DFT results

rhombohedral YMg5(10-10) slab (R32), 8.0 Å film by r2SCAN => calculated E_gap 0.00 eV
rhombohedral Mg2SeTe(11-20) slab (R-3m), 6.0 Å film by HISS => calculated E_gap 0.92 eV